| formula | system | method | remark | result |
|---|---|---|---|---|
| dissociation of adsorbed N2H4 into 2 NH2* on Mo(110) precovered with 2.3 EtCp nm⁻² | 1.75 nm² of surface per periodic cell | harmonic transition-state theory on r²SCAN+rVV10//rev-vdW-DF2 | the same calculation in rev-vdW-DF2 missed its lab check on clean surfaces' barriers | log10 of the forward rate constant in s⁻¹ (200 °C) 10.1; log10 of the forward rate constant in s⁻¹ (300 °C) 10.7; log10 of the forward rate constant in s⁻¹ (400 °C) 11.1; log10 of the backward rate constant in s⁻¹ (300 °C, per site at unit coverages) -16.4 |
| combined attack of HF and H3O⁺ on an AlF2(H2O)-NHAl(OH)2(H2O) cluster representing AlN with Al–N bond rupture in aqueous medium | reactants plus 3 explicit H2O, preformed etchant complex conc. 1 M, incoming group attaches to the metal first | ωB97M-V/C-PCM//B3LYP-D4 | this method missed its lab check; includes the metal's uptake of water; the metal may hold too few waters; forms with a further bridge, which can be much lower, were left out | Gibbs energy of the reactant complex relative to the separated reactants (25 °C) -55.1 kJ/mol; Gibbs energy of the first transition state relative to the separated reactants (Al-F forms and H transfer, 25 °C) -55.9 kJ/mol; Gibbs energy of the intermediate relative to the separated reactants (with the bond whole and a new group other than water on the metal, 25 °C) -94.6 kJ/mol; Gibbs energy of the second transition state relative to the separated reactants (Al-N breaks, 25 °C) -54.8 kJ/mol; Gibbs energy of the product complex relative to the separated reactants (25 °C) -151.4 kJ/mol |
| zinc-blende BP | vanadium on the boron site | r²SCAN | - | unpaired electrons (charge +1) 1; unpaired electrons (charge 0) 2; local moment on the V atom (charge +1, in its PAW sphere) 0.99 μB; local moment on the V atom (charge 0, in its PAW sphere) 1.67 μB |
| TiCl3⁻-forming DEA pathway of gaseous TiCl3(hmds), e⁻ + TiCl3(hmds) → TiCl3⁻ + hmds | hmds: bis(trimethylsilyl)amido | B2GP-PLYP-D3(BJ)//ωB97X-D3(BJ) | not checked against measurements | thermochemical threshold energy at 0 K 2.17 eV |